Computed values

HSE06 + spin-orbit coupling run on Ge/Si0.15625Ge0.8125Sn0.03125 heterostructure on a (110) Ge substrate finished: electron barrier from the first layer into the second = 0.003 eV, hole barrier from the first layer into the second = 0.081 eV, calculated first layer's gap = 0.716 eV, calculated second layer's gap = 0.801 eV
r²SCAN with HSE06 band edges run on GdB6/c-BN (001) interface (remark: this method failed its lab check; 4f levels left out) finished: electron barrier = 2.79 eV, hole barrier = 2.99 eV
r²SCAN+rVV10 run on hexagonal V2AlC (0001)/InSe (0001) (P6_3/mmc) (remark: this method failed a lab check: work of separation) finished: work of separation = 2.16 J/m²
r2SCAN meta-GGA run on largely disordered Al3Zr deposited on HfO2 (remark: a learned potential made the glass) finished: work function of the parted electrode = 3.911 eV, unrelaxed work of separation = 2.200 J/m²
r²SCAN+rVV10 run on orthorhombic YGe (010)/hexagonal ZnS (10-10) [4H polytype] finished: shortest distance across = 2.63 Å, interface dipole = -1.85 eV
r²SCAN+rVV10 with HSE06 band edges run on single-layer InSe/Ti (10-11) (remark: the sheet didn't stay whole; this method failed a lab check: a barrier's change between two contacts, against spectra) finished: electron barrier = 0.905 eV, hole barrier = 1.507 eV
r²SCAN+rVV10 run on cubic TaIr3 (111)/rhombohedral Al2O3 (0001) finished: shortest distance across = 2.34 Å, interface dipole = 1.95 eV
r²SCAN+rVV10 run on P-3m1 HfSe2(0001) on P42/mnm MgH2(110) finished: work of separation = 0.23 J/m², shortest distance across = 2.70 Å, interface dipole = -0.14 eV
r2SCAN meta-GGA run on ErS/4H-SiC (0001) interface finished: interface energy = 1.46 J/m²
r²SCAN+rVV10 with HSE06 band edges run on cubic Mg2Sn (111) with a delafossite PtCoO2 (0001) overlayer (remark: this method failed a lab check: a barrier's change between two metals on one substrate) finished: electron barrier = 0.04 eV, hole barrier = 0.00 eV
r²SCAN+rVV10 run on orthorhombic Mo2C (010)/trigonal SiO2 (10-10) finished: shortest distance across = 1.83 Å
r²SCAN+rVV10 with HSE06 band edges run on monolayer ZrSe3 on Cu(100) (remark: the sheet didn't stay whole; this method failed a lab check: a barrier's change between two contacts, against spectra) finished: electron barrier = 0.177 eV, hole barrier = 1.047 eV